When the gas-phase reaction Si(NCO)4 + HF → SiF(NCO)3 + HNCO is calculated with ωB97M-V//PBE0-D3(BJ) (remark: not checked against measurements), the reaction enthalpy at 298 K is -51.5 kJ/mol, the Gibbs energy of reaction at 298 K and 1 bar is -63 kJ/mol, the Gibbs energy of reaction at 500 K and 1 bar is -72 kJ/mol and the Gibbs energy of reaction at 700 K and 1 bar is -81 kJ/mol.

We ran LDA on Ge-doped tetragonal Hf0.5Zr0.5O2 (P42/nmc) with 3.12% of the cation sites substituted (σ = 0, single SQS configuration, Zr16Hf15GeO64) (remark: the same calculation in r2SCAN+rVV10 missed its lab check) and found that its energy relative to the polar Pca21 phase is 8.9 meV per formula unit.

We ran r²SCAN on Ti-doped monoclinic HfO2 (P21/c) with 6.25% of cation sites substituted (in-plane lattice fixed to the polar phase's (111) plane at -3% biaxial strain, most stable orientation of this phase, one Hf30Ti2O64 special quasirandom structure) (remark: not checked against measurements; the monoclinic phase is strongly distorted) and found that its mean static permittivity (at fixed strain) is 20.7, its static permittivity normal to the film (at fixed strain, with its long axis at about 55° to the film's normal, its twofold axis at about 55° to the film's normal and the normal within its acute angle) is 19.5, its mean optical permittivity is 4.65, its lowest principal static permittivity (at fixed strain) is 14.9, its middle principal static permittivity (at fixed strain) is 20.1 and its highest principal static permittivity (at fixed strain) is 27.1.

We ran HSE06-D3(BJ)//r²SCAN+rVV10 on butanethiol adsorbed on a-SiO2 with 4.1 F/nm² (surface cell area 1.45 nm²) (remark: not checked against measurements; one patch of a glass that a learned potential made; the slab has a lower form) and found that its molecular adsorption energy (negative if bound) is -0.73 eV.

We ran a collision-limit estimate on PBE0-D3(BJ) on the gas-phase reaction ZrCl2(OH)2 → ZrCl(OH)2 + Cl (remark: not checked against measurements) and found that its log10 of an upper bound on the high-pressure rate constant in s⁻¹ (200 °C) is -37.0, its log10 of an upper bound on the high-pressure rate constant in s⁻¹ (300 °C) is -27.7 and its log10 of an upper bound on the high-pressure rate constant in s⁻¹ (400 °C) is -21.2.

When the etch step *MoCl4 + *Cl → MoCl5(g) (the Mo is an adatom, and takes Cl from the terrace) on Mo(110) whose terrace holds 0.9 Cl atoms per nm² (1.12 nm² supercell) is calculated with rev-vdW-DF2//r²SCAN+rVV10 (remark: not checked against measurements; the open-shell product is less sure), the reaction energy (to the separated products) is 7.64 eV.

We ran LAK on cubic rhodium silicide (P213, no. 198) (crystal structure from r2SCAN) and found that its mean Fermi velocity is 3.35 ×10⁵ m/s.

When an interstitial manganese atom in ZB indium(III) phosphide (chemical potentials referenced to the elemental phases) is calculated with r²SCAN+rVV10 with HSE06 band edges (remark: a lower state may be missing; not checked against measurements), the formation energy with Fermi level in mid gap is 0.55 eV and the most stable charge with Fermi level in mid gap is 2 e.

We ran transition-state theory on rev-vdW-DF2//r²SCAN+rVV10 on the reaction O-H* + MoCl5 → O-MoCl4* + HCl at a full inhibitor layer of ethanol (bound by EtOH + OH* → C2H5O* + H2O; 5.4 per nm²) on amorphous Al2O3 film surface with an areal OH density of 7.2/nm² (surface cell area 1.11 nm², p = 10 Pa) (remark: not checked against measurements; from a constrained structure, not a true saddle; one patch of a glass that a learned potential made; the slab has a lower form; with estimated vibrations) and found that its log10 of the rate constant of the reaction from the adsorbed state in s⁻¹ (400 °C) is -1.6.

We ran rev-vdW-DF2 on a single Ag-for-Mo substitution 2.4 Å under the terminating Si plane of Mo3Si(110) (remark: this method missed its lab check on pure metals) and found that its substitution energy (Ag taken from solid Ag, Mo returned to solid Mo) is 2.42 eV and its segregation energy (from the like site 4.1 Å deep, negative if this site is favored) is -0.31 eV.

We ran harmonic transition-state theory on RPBE//rev-vdW-DF2 on loss of one H atom from adsorbed CHNH2 to the surface, forming CNH2* and H*, on Si-terminated CoSi2(111) and found that its log10 of the forward rate constant in s⁻¹ (200 °C) is 6.0, its log10 of the forward rate constant in s⁻¹ (300 °C) is 7.4, its log10 of the forward rate constant in s⁻¹ (400 °C) is 8.4 and its log10 of the backward rate constant in s⁻¹ (300 °C, per site at unit coverages) is 5.4.

When the Σ3 (11 11 -1)/(115)[1-10] asymmetric tilt grain boundary in fcc Cu is calculated with r²SCAN (remark: not checked against measurements; may depend on the cell's size), the work of separation is 3.26 J/m².

We ran PBE0-D3(BJ)/SMD//B3LYP-D4 on the aqueous oxidation of the Si-Si bond of Si(SiH3)2(OH)-SiH3 (a cluster model of silicon) by H2O2 with H3O⁺ (+3 explicit H2O, [preassociated etchant] = 1 M, one-step oxidation) (remark: this method missed its lab check; the change with temperature is unreliable) and found that its log10 of the Eyring rate per bond in s⁻¹ (80 °C, 1 mol/L of preassociated etchant) is -3.7.

When removal of one neutral bromine atom from CF2Br2⁺ in vacuum to leave CF2Br⁺ is calculated with ωB97M-V//ωB97X-D3(BJ) (remark: not checked against measurements), the dissociation energy at 0 K is 0.39 eV.

When B in place of one Si atom 4.5 Å below the Si-terminated hexagonal MoSi2(10-11) surface is calculated with rev-vdW-DF2 (remark: this method missed its lab check on pure metals), the substitution energy (B taken from gaseous BH3 minus 3/2 H2, Si returned to solid Si) is 0.35 eV.

When the gas-phase dissociative electron attachment e⁻ + TeCl(OMe) → Te(OMe) + Cl⁻ is calculated with CCSD(T)//ωB97X-D3(BJ) (remark: not checked against measurements), the thermochemical threshold energy at 0 K is -0.80 eV.

We ran HSE on an interstitial carbon atom in beta-silicon nitride (charge -1, spin 1/2, about Cs symmetry, nucleus: N with 1 C at 1.47 Å and 1 Si at 1.90 Å, part of the defect and with the most spin) and found that its isotropic ¹⁴N hyperfine coupling a is 25.9 MHz, its axial ¹⁴N hyperfine coupling b (A∥ = a + 2b) is 39.5 MHz, its quadrupole coupling eQVzz/h of ¹⁴N is -5.21 MHz, its field-gradient asymmetry η is 0.25, its net spin on the atom (in its Voronoi cell) is 0.805 electrons and its net s spin on the atom (in its PAW sphere) is 0.019 electrons.

We ran HSE on an interstitial magnesium atom in monoclinic arsenic selenide (remark: a further charge may be stable; a lower state may be missing; this method missed its lab check) and found that its highest stable charge is 2 e and its lowest stable charge is 0.00 e.

We ran LAK ΔSCF on r²SCAN geometries on an In atom (with a share of the trapped electrons; neighbours O at 2.24, 2.24, 2.26, 2.26 and 2.30 Å; nearest metal In at 3.07 Å; 1.87 Å from the defect) at an O vacancy (charge 0; the missing O was bonded to 3 In; nearest metals In at 1.3 Å, In at 1.9 Å, In at 2.6 Å, In at 3.6 Å and Zn at 3.8 Å) in amorphous In-Ga-Zn oxide (In:Ga:Zn = 3:1:2) (remark: not checked against measurements; a learned potential made the glass) and found that its core-level In 3d binding-energy shift (relative to its element's mean in the defect-free film) is -0.22 eV.

When a Zn atom (neighbours O at 1.93, 1.94 and 1.97 Å; nearest metal Ga at 2.95 Å; 2.34 Å from the defect) at an O vacancy (charge +1; the missing O was bonded to 2 Ga and 1 Zn; nearest metals Ga at 1.5 Å, Zn at 2.3 Å, Ga at 2.4 Å, Ga at 3.0 Å and Zn at 3.5 Å) in amorphous Ga-Zn-O with Ga:Zn = 5:1 is calculated with r²SCAN (remark: a learned potential made the glass; this form is never the stable one in HSE06), the net s spin on the atom (in its PAW sphere) is 0.007 electrons, the net p spin on the atom (in its PAW sphere) is 0.011 electrons and the net d spin on the atom (in its PAW sphere) is 0.007 electrons.

When the CH3F adsorbate on the Al/Ni-terminated NiAl(110) facet is calculated with optB88-vdW//rev-vdW-DF2 (remark: the same calculation in rev-vdW-DF2 missed its lab check), the adsorption energy (negative if bound) is -0.30 eV and the formation energy (against CH4(g), HF(g) and H2(g)) is 0.78 eV.

When a surface Zn atom (bonded to 3 O, and to Cl of the adsorbate; 0.1 Å above the adsorbate-free surface's top heavy atom; one of 4 alike) beside the adsorbed product of the step HfCl3* → HfCl2* + Cl* (earlier: HfCl4 dissociates at its bond to Cl) on bare wurtzite ZnO(10-10) (coverage 0.75 per nm²) is calculated with r²SCAN on r²SCAN+rVV10 geometries (remark: the product may have lower forms), the Bader charge of Zn (ground state) is 1.25 e, the Bader charge of Zn (with the core hole, counting its charge) is 1.82 e and the range of the initial-state Zn 2p3/2 shifts over the like atoms (highest less lowest) is 0.33 eV.

We ran ωB97M-V/SMD//B3LYP-D4 on the transition state in the aqueous oxidation of the Ge-Ge bond of GeH(GeH3)(SiH3)-GeH3 (a cluster model of SiGe) by HO2⁻ (3 further explicit waters, etchant at 1 mol/L, one-step oxidation; at this point: 2 Ge-O bonds form, Ge-Ge breaks and O-O breaks) (remark: probably too high, as this functional overestimates saddles with a long O-O bond) and found that its Ge-Ge Wiberg bond order (bond to the leaving group) is 0.67, its intrinsic atomic orbital charge on the central Ge is 0.01 e, its intrinsic atomic orbital charge on the leaving Ge is 0.47 e and its Ge-O Wiberg bond order (forming bond) is 0.24.

When an interstitial hydrogen atom in diamond (carbon) (charge 0, D3d symmetry, local vibrational mode: the only one) is calculated with r²SCAN (remark: rough, as the stretch pulls hard on its neighbours), the isotope shift of the harmonic wavenumber (D in place of the defect's H) is -762.9 cm-1 and the harmonic H/D wavenumber ratio (D in place of the defect's H) is 1.399.

When cleavage of hydrogen from surface-bound CH3CNCH3, with CH3CNCH2 and H both staying adsorbed, on θ-CuAl2(001) terminated by aluminum is calculated with harmonic transition-state theory on RPBE//rev-vdW-DF2, the log10 of the forward rate constant in s⁻¹ (200 °C) is 3.8, the log10 of the forward rate constant in s⁻¹ (300 °C) is 5.2, the log10 of the forward rate constant in s⁻¹ (400 °C) is 6.3 and the log10 of the backward rate constant in s⁻¹ (300 °C, per site at unit coverages) is 7.1.

When Ni atom adsorbed on the surface of a freestanding 1T-HfS2 monolayer is calculated with r²SCAN+rVV10 (remark: such values missed their lab check), the transition level above valence band (+2/+1) is -0.21 eV, the transition level below conduction band (+2/+1) is 1.84 eV, the transition level relative to the vacuum level (+2/+1) is -6.92 eV, the transition level above valence band (+1/0) is 0.45 eV, the transition level below conduction band (+1/0) is 1.18 eV and the transition level relative to the vacuum level (+1/0) is -6.26 eV.

When an O atom (neighbours Ga at 1.87 Å (which has 3 O), Zn at 2.04 Å (4 O), In at 2.18 Å (5 O), In at 2.29 Å (6 O); 3.25 Å from the defect) at an O vacancy (charge 0; the missing O was bonded to 1 In and 2 Ga; nearest metals Ga at 1.7 Å, In at 2.0 Å, Ga at 2.1 Å, Ga at 3.0 Å and Zn at 3.3 Å) in amorphous InGaZnO4 generated with a cooling rate of 270 K/ps (broadened by 1 eV, energy scale aligned to the experimental peak of ZnO) is calculated with LAK with a full core hole on r²SCAN geometries (remark: not checked against measurements; a learned potential made the glass), the peak cross-section of the O K-edge absorption (1st of 3 peaks) is 0.64 Mb, the peak cross-section of the O K-edge absorption (2nd of 3 peaks) is 0.85 Mb and the peak cross-section of the O K-edge absorption (3rd of 3 peaks) is 0.86 Mb.

We ran PBE0-D3(BJ)//ωB97X-D3(BJ) on the gas-phase dissociative ionization e⁻ + HNiPr2 → NHiPr⁺ (rearranged) + iPr + 2 e⁻ (parent molecule: diisopropylamine) and found that its thermochemical threshold energy at 0 K is 8.07 eV.

We ran HSE on hafnium-site silicon in orthorhombic hafnia (HfO2) (Pca21, no. 29) (q = +1, S = 1/2, approximately C1 symmetry) (remark: the electron may be partly the host's own) and found that its net spin on all the Hf atoms is -0.01 electrons, its net spin on all the O atoms is 1.02 electrons and its net spin on all the Si atoms is -0.01 electrons.

When an O atom (bonded to 4 Zn at 1.97 to 2.04 Å) in amorphous indium gallium zinc oxide with an atomic ratio of In:Ga:Zn = 1:3:6 (pristine, quenched model 1) is calculated with r²SCAN with semicore states (remark: such values missed their lab check; a learned potential made the glass), the quadrupole coupling C_Q of ¹⁷O is 3.72 MHz.

When AlN with dual cation substitution by Zn (8.33%) and Ti (8.33%) in the layered-hexagonal (h-BN-type) phase, layers held planar (σ = 0, single SQS configuration, Al40Zn4Ti4N48) is calculated with r²SCAN+rVV10, the effective coordination number of Al is 4.6, the mean bond length of Al is 1.946 Å, the effective coordination number of Zn is 4.7, the mean bond length of Zn is 2.061 Å, the effective coordination number of Ti is 4.7 and the mean bond length of Ti is 1.974 Å.

We ran RPBE//r²SCAN+rVV10 on the etch step *AlBr + *Br → AlBr2(g) (the Al is an adatom, and takes Br from the terrace) on RuAl(110) with 1.0 Br per square nanometre adsorbed on its terrace (1.00 nm² supercell) (remark: not checked against measurements; its electronic state is in doubt; r2SCAN+rVV10's magnetism here may be an artefact) and found that its reaction energy (to the adsorbed products, before desorption) is 0.32 eV.